Simulation summary

1. SbAlO$_{3}$ in Pm$\bar{3}$m, no. 221: GW (G0W0 from HSE06) calculated E$_{gap}$ 1.9 eV
2. AgCuZnSiSe4 in I-4, -0.5% biaxial strain in the (100) plane: PBEsol average volume per atom 22 Å³/atom
3. T′-lanthanum cuprate, -2.25% biaxial strain in (100), no Poisson relaxation: HSE06 calculated E$_{gap}$ 0.0 eV
4. Mg3Cu3In in R-3m, on the lattice of Mg3Rh3In: LDA (remark: doubtful) N(E) within ~0.2 eV of E$_{F}$ 0.314 states/eV per atom
5. Ti2Nb2CN3 in Amm2: HISS calculated E$_{gap}$ 0.0 eV
6. Cr$_{4}$Pd in Fmmm, no. 69: MACE-MPA-0 (machine-learned potential) Γ-point frequency of the computational cell's topmost phonon branch 286.4 cm-1
7. Ca$_{2}$Zn$_{3}$La in P4/mmm, no. 123: LDA ΔH$_{f}$ -0.2 eV per atom
8. cuprous chromite (CuCrO$_{2}$) in Cmcm, no. 63, 4.5 GPa: PBEsol+DMFT largest persistent d-electron local moment in the paramagnet 2.866 μB, largest instantaneous d-shell magnetic moment 3.024 μB
9. SrYAgS$_{2}$Se in Cmcm, no. 63: CAM-B3LYP (remark: without LO-TO splitting) maximum zone-center phonon frequency (no LO-TO splitting) 283 cm-1
10. hexagonal close-packed platinum: HSE06 (remark: without LO-TO splitting) maximum zone-center phonon frequency (no LO-TO splitting) 176 cm-1
11. La$_{2}$CdAl$_{7}$ in P4mm, no. 99: PBEsol frequency of the lowest Γ-point optical mode (negative values denote imaginary frequencies) 43.15 cm-1, basal-plane resistivity due to electron-phonon scattering at 300 K 35.45 μΩ-cm, ρ$_{c}$ (phonon-limited, 300 K) 34.64 μΩ-cm, electron-phonon coupling strength λ 0.519, electronic mean free path ℓ at 300 K 4.822 nm
12. Ga$_{2}$S$_{2}$Se in Imm2, no. 44: PET-OMAD-S (machine-learned potential) average volume per atom 22 Å³/atom
13. RbPtO$_{6}$I in P312, no. 149, -1.6% (11$\bar{2}$0) biaxial strain: PET-OMat-S (machine-learned potential) average volume per atom 17 Å³/atom
14. Ti$_{2}$WIn in P4/mmm, no. 123, uniaxial strain ∥ [110]: +1%: WC calculated E$_{gap}$ 0.0 eV
15. Zn$_{6}$S$_{3}$SeTe$_{2}$ in P3m1, no. 156: PBEsol (remark: doubtful: the gap is so narrow that the bands may be inverted) effective mass of electrons 0.10 m_e
16. Nb2VW in Fm-3m: RPA@PBEsol (remark: doubtful: it includes the strain energy of another functional's geometry) ΔH$_{f}$ 0.0 eV per atom